Simulation summary

1. orthorhombic TiNbMoCu in Pmmm, orthorhombic, biaxially strained by +1.5% in the (001) plane, cell otherwise fixed: SevenNet-l3i5 (machine-learned potential) E_strain 7.019 meV atom⁻¹, average in-plane stress (σxx + σyy)/2 (tensile > 0) 4.582 GPa
2. orthorhombic Al2BAs3 in Imm2, orthorhombic, under +2.25% shear between [001] and [100]: PBEsol E_strain 1.984 meV atom⁻¹, τ_shear 1.445 GPa
3. zircon-type BiVO4, +2.25% [001] uniaxial strain: PBEsol E_strain 4.545 meV atom⁻¹, axial stress under uniaxial loading (tensile positive) 4.510 GPa
4. orthorhombic Na2FeC5N6H4O3 in Pnnm, orthorhombic, -1% isotropic strain within the (001) plane: PBEsol E_strain 0.229 meV atom⁻¹, average in-plane stress (σxx + σyy)/2 (tensile > 0) -0.229 GPa
5. trigonal Zr2TiS4Se2 in P3m1, trigonal, +3% [11-20] uniaxial strain: rev-vdW-DF2 E_strain 6.470 meV atom⁻¹, axial stress under uniaxial loading (tensile positive) 3.194 GPa
6. monoclinic CuNbO3 in P21/c, monoclinic, +1.6% isotropic strain within the (100) plane: PBEsol E_strain 2.291 meV atom⁻¹, average in-plane stress (σxx + σyy)/2 (tensile > 0) 1.986 GPa
7. monoclinic KH2PO3Se in Cm, monoclinic, under +2.4% shear between [100] and [010]: r²SCAN E_strain 0.620 meV atom⁻¹, τ_shear 0.565 GPa
8. L12 Au3Cu, biaxially strained by +2% in the (111) plane, cell otherwise fixed: EAM (force field) E_strain 14.76 meV atom⁻¹, average in-plane stress (σxx + σyy)/2 (tensile > 0) 6.916 GPa
9. rhombohedral Ba2LaRuO6 in R-3, rhombohedral, -1.6% [1-100] uniaxial strain: SevenNet-l3i5 (machine-learned potential) E_strain 0.008 meV atom⁻¹, axial stress under uniaxial loading (tensile positive) -0.376 GPa
10. rhombohedral GeSb2Te4 in R-3m, rhombohedral, +4.5% isotropic strain within the (0001) plane: r²SCAN (remark: doubtful) E_strain 18.66 meV atom⁻¹
11. trigonal Sn3Ge2Si7 in P3m1, trigonal, +1% isotropic strain within the (11-20) plane: r²SCAN E_strain 2.476 meV atom⁻¹, average in-plane stress (σxx + σyy)/2 (tensile > 0) 1.633 GPa
12. tetragonal Zr2Pt2GaBi in I-42d, tetragonal, -1% isotropic strain within the (110) plane: PET-OMAD-S (machine-learned potential) E_strain 3.064 meV atom⁻¹, average in-plane stress (σxx + σyy)/2 (tensile > 0) -2.431 GPa
13. monoclinic H4MnO2Cl2 in C2/m, monoclinic, -1.5% [001] uniaxial strain: CHGNet 0.3.0 (machine-learned potential) (remark: not the ground state; doubtful: it relaxed to a cell whose proportions differ from the given one's by over 8%) E_strain 0.182 meV atom⁻¹, axial stress under uniaxial loading (tensile positive) -0.254 GPa
14. trigonal Sn5S7 in P-3m1, trigonal, +0.8% isotropic strain within the (0001) plane: r2SCAN+rVV10 (remark: doubtful) E_strain 1.066 meV atom⁻¹
15. antiperovskite Ba3SnO in Pm-3m, cubic, +3% [001] uniaxial strain, lateral dimensions fixed: MACE-MPA-0 (machine-learned potential) E_strain 6.079 meV atom⁻¹, axial stress under uniaxial loading (tensile positive) 1.834 GPa
16. rhombohedral Zn2SbTi3O8 in R-3m, rhombohedral, biaxially strained by +2% in the (10-10) plane, cell otherwise fixed: MACE-MPA-0 (machine-learned potential) E_strain 8.037 meV atom⁻¹, average in-plane stress (σxx + σyy)/2 (tensile > 0) 4.749 GPa
17. Ba2LuWO6 in P4/mmm, +1% uniaxial strain along [100]: MACE-MPA-0 (machine-learned potential) E_strain 0.896 meV atom⁻¹, axial stress under uniaxial loading (tensile positive) 1.861 GPa
18. BaScCuSe3 in Cmcm, +1.5% uniaxial strain along [100]: SevenNet-l3i5 (machine-learned potential) E_strain 1.266 meV atom⁻¹, axial stress under uniaxial loading (tensile positive) 1.097 GPa
19. rhombohedral Sn2Ge5Te7 in R-3m, rhombohedral, +1% [0001] uniaxial strain: PET-OMAD-S (machine-learned potential) E_strain 0.368 meV atom⁻¹, axial stress under uniaxial loading (tensile positive) 0.436 GPa
20. orthorhombic CoPtNiSi3 in Pmm2, orthorhombic, -0.5% isotropic strain within the (100) plane: PET-OMat-S (machine-learned potential) (remark: doubtful: it relaxed to a cell whose proportions differ from the given one's by over 8%) E_strain 0.073 meV atom⁻¹, average in-plane stress (σxx + σyy)/2 (tensile > 0) -0.111 GPa
21. orthorhombic PdSn3 in Cmce, orthorhombic, +0.5% isotropic strain within the (001) plane: SevenNet-0 (machine-learned potential) E_strain 0.160 meV atom⁻¹, average in-plane stress (σxx + σyy)/2 (tensile > 0) 0.224 GPa
22. fcc Au, -0.75% isotropic strain within the (111) plane: rSCAN (remark: doubtful) E_strain 0.328 meV atom⁻¹
23. orthorhombic AgCuS in Cmcm, orthorhombic, -1% isotropic strain within the (001) plane: PBEsol+D3 (remark: doubtful: it relaxed to a cell whose proportions differ from the given one's by over 8%) E_strain 1.883 meV atom⁻¹, average in-plane stress (σxx + σyy)/2 (tensile > 0) -1.856 GPa
24. hexagonal UFe3B2 in P6/mmm, hexagonal, +1.5% isotropic strain within the (0001) plane: CHGNet 0.3.0 (machine-learned potential) E_strain 3.116 meV atom⁻¹, average in-plane stress (σxx + σyy)/2 (tensile > 0) 2.837 GPa
25. orthorhombic Ag2SiSeTe2 in Cmc21, orthorhombic, biaxially strained by +1.6% in the (100) plane, cell otherwise fixed: PET-OMat-S+D3(BJ) (machine-learned potential) E_strain 4.167 meV atom⁻¹, average in-plane stress (σxx + σyy)/2 (tensile > 0) 1.489 GPa
26. trigonal In3GaN3Sb in P3m1, trigonal, +1% [0001] uniaxial strain: GFN1-xTB (tight binding) (remark: doubtful: this method may have relaxed the cell to another structure than the given one) E_strain 0.876 meV atom⁻¹, axial stress under uniaxial loading (tensile positive) 1.506 GPa
27. montroydite (HgO), -1.5% [100] uniaxial strain: r2SCAN+D3(BJ) E_strain 1.051 meV atom⁻¹, axial stress under uniaxial loading (tensile positive) -1.345 GPa
28. tetragonal Co3Ni in I4/mmm, tetragonal, +2% [110] uniaxial strain: MEAM (force field) E_strain 3.261 meV atom⁻¹, axial stress under uniaxial loading (tensile positive) 4.604 GPa
29. WGeO4 in Pnna, +2% biaxial strain in the (001) plane, other dimensions held: PET-MAD-S 1.6 (machine-learned potential) E_strain 6.293 meV atom⁻¹, average in-plane stress (σxx + σyy)/2 (tensile > 0) 3.684 GPa
30. monoclinic CsUO3Br in P21/m, monoclinic, +3% [010] uniaxial strain: LDA+SOC E_strain 5.511 meV atom⁻¹, axial stress under uniaxial loading (tensile positive) 2.630 GPa
31. 87R-SiC in R3m, rhombohedral, -1.2% isotropic strain within the (11-20) plane: PET-OMat-S+D3(BJ) (machine-learned potential) E_strain 5.291 meV atom⁻¹, average in-plane stress (σxx + σyy)/2 (tensile > 0) -6.893 GPa
32. monoclinic ordered Hf0.5Ti0.5Si0.5Ge0.5 in P21/m, monoclinic, +1.6% isotropic strain within the (001) plane: CHGNet 0.3.0 (machine-learned potential) E_strain 3.026 meV atom⁻¹, average in-plane stress (σxx + σyy)/2 (tensile > 0) 1.769 GPa